Computed values

Compound  Space group  Case  Theory  Remark  Result
Mg27Cd8SnTe36  P-4m2  -  DFT-r2SCAN  or more  largest principal effective mass of holes 50 mₑ
Ta3Mo2Sb2  I4/mmm  -  DFT-r2SCAN  -  V/N 20.3 A^3/atom
AgInSeS  I212121  (011) surface plane  r²SCAN+rVV10  -  surface energy per unit area 0.50 J/m2
Y5GaS4  Cmcm  -  r²SCAN+rVV10  -  bulk modulus K 96 GPa